compound & symmetry & method & elastic Debye temperature θ$_{D}$ [K] \\
\hline
As2 Ba1 Cu1 Fe1 & F222 & PET-OMat-S (machine-learned potential) & 248.9 \\
ordered Cd$_{0.5}$Zn$_{0.5}$Se & P3m1 & DFT (PBE) & 213.2 \\